First-principles data

trigonal Si3N4 (10-10) on a tetragonal Zn3P2 (100) substrate
functional: r²SCAN+rVV10
ideal work of separation (W_sep): 1.54 J/m²
shortest nearest-neighbour distance across the interface: 1.92 Å
interface dipole barrier: 0.166 eV

monoclinic SrBi2O4 (100) on a cubic ZrO2 (110) substrate
functional: r²SCAN+rVV10
ideal work of separation (W_sep): 0.906 J/m²
shortest nearest-neighbour distance across the interface: 2.21 Å
interface dipole barrier: -0.947 eV

monoclinic NbAs2 (001) on an anti-bixbyite Mg3P2 (110) substrate
functional: r²SCAN+rVV10
remark: this method failed a lab check: work of separation
ideal work of separation (W_sep): 1.72 J/m²

tetragonal Sr4P2O (001) on a rhombohedral RbLuO2 (0001) substrate
functional: r²SCAN+rVV10
ideal work of separation (W_sep): 0.191 J/m²
shortest nearest-neighbour distance across the interface: 3.56 Å
interface dipole barrier: 0.501 eV

fcc Ag (100) on a tetragonal BaWO4 (001) substrate
functional: r²SCAN+rVV10
remark: this method failed a lab check: work of separation
ideal work of separation (W_sep): 0.535 J/m²

P-AuBr (001) on a cubic BaSnO3 (100) substrate
functional: r²SCAN+rVV10
ideal work of separation (W_sep): 0.399 J/m²
shortest nearest-neighbour distance across the interface: 2.79 Å
interface dipole barrier: 1.24 eV

I4/mmm TaNi2(001) on R-3m AgScO2(01-12)
functional: r²SCAN+rVV10
remark: this method failed a lab check: work of separation
ideal work of separation (W_sep): 2.57 J/m²

bcc Nb (110) on a rhombohedral NaLuS2 (10-14) substrate
functional: r²SCAN+rVV10
remark: this method failed a lab check: work of separation
ideal work of separation (W_sep): 1.38 J/m²

Cmce P(010) on Pna21 ZnGeN2(010)
functional: r²SCAN+rVV10
ideal work of separation (W_sep): 0.605 J/m²
shortest nearest-neighbour distance across the interface: 1.72 Å
interface dipole barrier: -0.0471 eV

trigonal Se (10-10) on a zinc-blende AlSb (111)B substrate
functional: r²SCAN+rVV10
ideal work of separation (W_sep): 0.880 J/m²
shortest nearest-neighbour distance across the interface: 2.37 Å
interface dipole barrier: 0.618 eV

I-42d AgGaSe2(101) on I4/mmm Ba2ZnN2(110)
functional: r²SCAN+rVV10
ideal work of separation (W_sep): 1.37 J/m²
shortest nearest-neighbour distance across the interface: 1.90 Å
interface dipole barrier: 2.68 eV

tetragonal CuBSe2 (101) on a tetragonal BaTiO3 (110) substrate
functional: r²SCAN+rVV10
ideal work of separation (W_sep): 1.18 J/m²
shortest nearest-neighbour distance across the interface: 1.32 Å
interface dipole barrier: 1.85 eV